Calculated properties

According to r²SCAN, boundary diffusion of Cu along the Σ5 (001) TGB in face-centered cubic Rh (remark: this method missed its lab check) has an activation energy including any defect formation (along [310]) of 1.80 eV and an activation energy including any defect formation (along [-130]) of 1.80 eV.
According to r²SCAN, diffusion of Re along the coincidence interface between Rh(111) and Ti-terminated TiN(111) (16:13 coincidence cell, rotation angle 13.9°, TiN strained by -0.4% and -0.4%) (remark: this method missed its lab check; an idealized interface; metastable, as the host can rebuild around the defect; not relaxed in its magnetic state) has an activation energy including any defect formation (along [-101]) of 4.06 eV, an activation energy including any defect formation (along [1-21]) of 4.06 eV, an activation energy in the easiest direction minus the bulk's of -0.38 eV and an activation energy in the easiest direction minus the bulk's, plus the segregation energy of -0.14 eV.